| formula | space group | system | functional | remark | result |
|---|---|---|---|---|---|
| Hf2NiSi2 | C2/m, #12 | - | vdW-DF3-opt2 | - | DOS within ~0.2 eV of E_F 0.545 states/eV per atom |
| VCo3 | - | (0001) film, about 14 Å thick | optB88-vdW | doubtful | DOS within ~0.2 eV of E_F 1.082 states/eV per atom; spin polarization near the Fermi level -18.86 %; max. atomic spin moment m_s 1.018 μ_B |
| TaNb11 | - | (001) thin film, ca. 15 Å thick, outermost niobium exchanged for tungsten | HSEsol | - | DOS within ~0.2 eV of E_F 1.017 states/eV per atom |
| CoCuSn2 | P-3m1, #164 | (10-10) face, film 6.9 angstroms in thickness | LDA | - | DOS within ~0.2 eV of E_F 0.674 states/eV per atom |
| La3Bi2S | P-3m1, #164 | (11-20) face, film 8.9 angstroms in thickness | HSE06 | - | DOS within ~0.2 eV of E_F 0.310 states/eV per atom |
| CoGaGe | F-43m, #216 | (110) face, film 7.9 angstroms in thickness | PBEsol | - | DOS within ~0.2 eV of E_F 0.718 states/eV per atom |
| Y4Rh2Au | - | (10-11) thin film, film thickness ~12 Å, plane indexed on the ordered lattice, La replacing the outermost Y atoms | r2SCAN | - | DOS within ~0.2 eV of E_F 0.745 states/eV per atom |
| LaRuZn | - | (10-10) thin film, thickness ≈ 12 Å, indices referred to the ordered cell | HSE06 | - | DOS within ~0.2 eV of E_F 0.466 states/eV per atom |